Simulation summary

monoclinic GaTe / r2SCAN0 / maximum phonon frequency at Γ with the non-analytical term correction 293 cm⁻¹